DFT results

Formula; Symmetry; System; Method; Remark; Result; expt.
VTaSe5; I4mm, no. 107; -; PET-MAD-S 1.6 (machine-learned potential); -; volume per atom 37.0 Å^3/atom; -
Mn3PtO7; P21/m, no. 11; -; PBE+U; -; magnetization M 0.88 Bohr magnetons per atom; -
KAsO2; Pbcm, no. 57; -1% biaxial strain parallel to (100); PBE0@PBE; -; calculated smallest valence-to-conduction band gap at the same k-point 5.836 eV; -
BaSrZr2O6; P4/mmm; +1.2% biaxial strain in the (001) plane; DFT-r2SCAN; -; lattice strain Δd/d0 of the (001) planes -0.567 %; -
In2AlAs3; I-4m2; -; DFT-PBEsol; -; E_f -0.26 eV per atom; -
Ru2PtCoAl; I4mm; -; DFT-PBE; doubtful: it relaxed to a cell whose proportions differ from the given one's by over 8%; "density of states N(E) averaged over approximately EF ± 0.2 eV 1.277 states/eV per atom; spin polarisation near the Fermi level 1.76 %; largest on-site spin moment 1.698 Bohr magnetons"; -
ZrGeO4; I-4m2, no. 119; -; DFT (LDA); -; K0 192 GPa; ZrGeO4 (I41/a): bulk modulus 238 GPa
Al2PCl2Br; P2/m, no. 10; [001], [010] shear strain component = +3%; PET-OMat-S+D3(BJ) (machine-learned potential); -; "E(ε) − E(0) 0.657 meV/atom; shear stress 0.263 GPa"; -
BaCaF4; P4/mmm; +2% biaxial strain in the (001) plane; HSE06@PBE; -; calculated smallest valence-to-conduction band gap at the same k-point 8.530 eV; -
Al4AsPSb2; Fmm2, no. 42; -; DFT-PBE; -; E_f -0.33 eV per atom; -
3C-SiC; F-43m; -1.5% uniaxial strain along [001]; DFT-PBE; -; "calculated density 3.194 g/cm3; average nearest-neighbor distance ⟨dNN⟩ 1.892 Å; shortest C–neighbor distance in the first coordination shell 1.892 Å; distance from C to its farthest first-shell neighbor 1.892 Å; mean lateral strain ε_lat 0.388 %"; unstrained SiC (cubic, F-43m): density 3.2 g/cm³ (298 K)
Bi2Al4O9; Pbam; -1% biaxial strain in the (001) plane; DFT-PBE; -; "hole effective mass mh* harmonically averaged over directions 2.074 mₑ; E(ε) − E(0) 1.747 meV/atom; ⟨σ∥⟩ (tension positive) -2.296 GPa"; -
HgCdSTe; P3m1, no. 156; [0001] axis strained by +1%, remaining dimensions unchanged; PBE+D3(BJ); -; "E(ε) − E(0) 0.741 meV/atom; uniaxial stress (tension positive) 0.785 GPa"; -
WZ InP; -; under uniaxial strain of +1.5% in the [0001] direction; PET-OMat-S (machine-learned potential); -; minimum optical phonon frequency ω_min at the Γ point (imaginary modes negative) 54.34 cm⁻¹; -
Sn3GeO8; Immm, no. 71; [010], [100] shear strain component = +1.5%; rigid-ion Morse (force field); -; "E(ε) − E(0) 1.254 meV/atom; shear stress 2.368 GPa"; -
TaMoN2; P-6m2; -; PET-OMAD-S (machine-learned potential); -; K0 331 GPa; -
Re2Te3S; -; 2D slab, at the lattice parameters of W2Te3S; DFT (LDA); doubtful; E_vac − EF 4.69 eV; -
Bi2Te; P4/nmm, no. 129; at 1 GPa; PBE+D3(BJ); -; volumetric change -2.157 %; -
GaInSb2; Pmmn, no. 59; at 6 GPa; DFT-PBEsol; -; "calculated density 7.622 g/cm3; average nearest-neighbor distance ⟨dNN⟩ 2.802 Å; shortest In–neighbor distance in the first coordination shell 2.839 Å; distance from In to its farthest first-shell neighbor 3.025 Å; volumetric change -22.04 %"; -
Al5InPAs5; Cm, no. 8; -; DFT-PBEsol; -; E_f -0.40 eV per atom; -
Al2Ru; I4/mmm, no. 139; -; MACE-MPA-0 (machine-learned potential); -; K0 175 GPa; -
Zn2MgO3; Imm2, no. 44; under uniaxial strain of -2.4% in the [001] direction; vdW-DF2; -; "E(ε) − E(0) 1.359 meV/atom; uniaxial stress (tension positive) -1.275 GPa"; -
tetragonal Ni3P; -; -; vdW-DF-cx; -; calculated bandgap 0.00 eV; band gap 0 eV (a metal, no gap)
NaAgBr2; P4/mmm; -; BLYP; -; volume per atom 27.9 Å^3/atom; -